Calculated properties

Compound & Symmetry & Method & Real permittivity ε′ at 633 nm & ε″(633 nm) \\
\hline
K4MgCdSn2 & P-6m2 & r2SCAN meta-GGA & 12 & 17 \\
La2BiSe & R-3m & r2SCAN+rVV10 & 7.3 & 5.7 \\
Ti2Ni2Cu3 & C2/m & r2SCAN meta-GGA & 14 & 24 \\
InSe (indium monoselenide) & Pmmn & r2SCAN+rVV10 & 12 & 5.4 \\
Mg2Rh4Si3 & Cmce & r2SCAN meta-GGA & -2.3 & 15 \\
Pd5Pt2In2 & C2/m & r2SCAN meta-GGA & -8.5 & 17 \\
Co3RhTe8 & C2/m & r2SCAN+rVV10 & 3.0 & 21 \\
CaRuB4 & Pbam & r2SCAN meta-GGA & 6.4 & 15 \\